Task: estimate the GGA-PBEsol result for CaLaY2Te4 in Imma (Imma order with 46% unlike pairs).
Answer: cell volume per atom 30 Å^3/atom

Task: estimate the DFT-LDA result for L12 InPt₃ (+1.6% uniaxial strain along [110]).
Answer: calculated bandgap energy 0.0 eV
In experiments on unstrained InPt3 (Cu3Au type, Pm-3m), the band gap is 0 eV (a metal, no gap).